Calculated properties

transition-state theory on r²SCAN+rVV10 (no better than guessing on published processes) run on bare TiN(100) versus methylated amorphous SiO2 (a model of SiOCH), with 2.8 Si-CH3 and 1.4 OH per nm², initial uptake of bis(ethylcyclopentadienyl)ruthenium after the inhibitor trimethoxy(phenyl)silane (100 Pa; a full layer wherever it stays), precursor at 10 Pa (remark: this method missed its lab check on sticking probabilities; first steps on ideal surfaces, not a film's selectivity; one patch of a glass that a learned potential made; the limits are for a further step that takes 1 s or no time; the slab may have a lower form; this approach missed its lab check on selectivity; uptake on SiOCH may be too high; uptake on TiN(100) may be too low) finished: log₁₀ of uptake rate on TiN(100) over SiOCH (lower limit, 350 °C) = 8.9, upper bound on log10(r_TiN(100)/r_SiOCH) at 350 °C = 12.5